First-principles data

tetragonal Ti₄Sr₃BaO₁₂ [P4/mmm], ion: H, by: interstitial, directions: 3 | a learned potential (on structures that it relaxed and DFT didn't) | migration barrier for interstitial H in all three directions, by a learned potential 0.594 eV
Gd3YO6 [R-3], ion: H, by: interstitial, directions: 3 | a learned potential (on structures that it relaxed and DFT didn't) | migration barrier for interstitial H in all three directions, by a learned potential 0.73 eV
GdTaO4 [P2/c], ion: H, by: interstitial, directions: 3 | a learned potential (on structures that it relaxed and DFT didn't) | migration barrier for interstitial H in all three directions, by a learned potential 1.059 eV
orthorhombic chromium(III) tantalate [Cmmm], ion: H, by: interstitial, directions: 3 | a learned potential (on structures that it relaxed and DFT didn't) | migration barrier for interstitial H in all three directions, by a learned potential 1.482 eV